We ran PET-OMat-S (machine-learned potential) on TiCrCSi (space group R3m, no. 160) and found that its lowest optical phonon at the zone centre (negative if imaginary) is 145.6 cm⁻¹.
We ran MACE-MPA-0+D3(BJ) (machine-learned potential) on MgPbZrHfO6 (space group I-4, no. 82) and found that its lowest optical phonon at the zone centre (negative if imaginary) is -187.2 cm⁻¹.
When Al2PCl (space group R-3m, no. 166) is calculated with PET-OMAD-S (machine-learned potential), the lowest optical phonon at the zone centre (negative if imaginary) is 83.99 cm⁻¹.
We ran DFT-LDA on CdSnSe2 (space group P-6m2, no. 187) and found that its lowest optical phonon at the zone centre (negative if imaginary) is 43.78 cm⁻¹.